First-principles data

r2SCAN run on O-terminated diamond(001) covered by V2AlC finished: interface energy = -4.79 J/m²
r2SCAN with HSE06 band edges run on Ta2Co on Si(001) (remark: this method failed its lab check) finished: electron barrier = 0.48 eV, hole barrier = 0.64 eV
r2SCAN with HSE06 band edges run on amorphous HfO2/Ir3Ba interface (remark: a learned potential made the glass; doubtful) finished: hole barrier = 4.096 eV
r2SCAN+rVV10 run on cubic CuCl(110)/cubic SiGe(110) stack (remark: this method missed its lab check) finished: valence offset (film less substrate) = -1.39 eV, conduction offset (film less substrate) = -1.18 eV
r2SCAN+rVV10 with HSE06 band edges run on P63/mmc WS2(0001) on Fdd2 PdF4(100) finished: valence offset (film less substrate) = 1.92 eV, conduction offset (film less substrate) = 0.47 eV
r2SCAN run on Hf3Ge2 on Ge(111) finished: interface energy = 0.99 J/m²
r2SCAN+rVV10 run on Co(0001) on Pt2Si(112) (ThH2 structure) finished: work of separation = 3.50 J/m², work of adhesion (at most twice the metal's surface energy) = 3.50 J/m², contact angle = 68 degrees, spacing = 2.05 Å
r2SCAN with HSE06 band edges run on InGaP2(001) covered by CuSe2 (remark: this method failed its lab check) finished: electron barrier = 1.07 eV, hole barrier = 0.66 eV
r2SCAN run on NbH2 on In2AsP(110) finished: interface energy = 0.98 J/m²
r2SCAN+rVV10 run on two-layer CrCuP2S6 (remark: this method failed a lab check: normal stiffness) finished: normal stiffness = 54.3 GPa/nm
r2SCAN+rVV10 run on cubic C(100) deposited on orthorhombic Si2N2O(110) finished: work of separation = 2.81 J/m², shortest distance across = 1.49 Å, interface dipole = 0.15 eV
r2SCAN+rVV10 with HSE06 band edges run on monoclinic MgWO4(010)/InSe(0001) (P63/mmc) stack finished: valence offset (film less substrate) = -2.66 eV, conduction offset (film less substrate) = 1.04 eV
r2SCAN+rVV10 run on Pd(111) on Ti5Si3(10−10) (Mn5Si3 structure) finished: spacing = 1.73 Å
r2SCAN+rVV10 run on Pnma Co2Si(100) on R-3c TeO3(01-12) finished: shortest distance across = 1.64 Å, interface dipole = -3.45 eV
r2SCAN with HSE06 band edges run on Nb3Ge on Ge(110) finished: electron barrier = 0.53 eV, hole barrier = 0.13 eV
r2SCAN run on Si(001) covered by YPb2 finished: interface energy = 0.29 J/m²
r2SCAN run on amorphous HfSiO4/crystalline TaZr interface, with 7 O/nm² at the interface (remark: a learned potential made the glass; this method failed its lab check) finished: effective work function = 4.017 eV
r2SCAN with hybrid band edges run on amorphous Ti0.7La0.3O1.85 on top of GaN (remark: a learned potential made the glass) finished: hole barrier = 0.799 eV
r2SCAN+rVV10 run on CuAu-I-type MnPt(001) deposited on tetragonal BaSrTi2O6(110) [perovskite (100)] finished: shortest distance across = 1.97 Å, interface dipole = 0.36 eV
r2SCAN run on amorphous ZrO2/largely disordered Zr3Y interface, with 2 O/nm² at the interface (remark: a learned potential made the glass) finished: work function of the parted electrode = 3.308 eV, unrelaxed work of separation = 4.292 J/m²
r2SCAN+rVV10 run on TiAl(101) on ZrO2(210) (polar orthorhombic hafnia structure) finished: spacing = 1.90 Å
r2SCAN+rVV10 with HSE06 band edges run on Ru(0001)/zinc blende-type BN(110) finished: electron barrier = 3.19 eV
dielectric-dependent PBE0 run on amorphous Al2Sr2O5 on top of 4H-SiC (remark: a learned potential made the glass) finished: computed insulator gap = 6.143 eV
r2SCAN+rVV10 run on Sn(100) on AlN(11−20) (wurtzite structure) (remark: this method failed its lab check) finished: work of separation = 0.98 J/m², work of adhesion (at most twice the metal's surface energy) = 0.98 J/m², contact angle = 50 degrees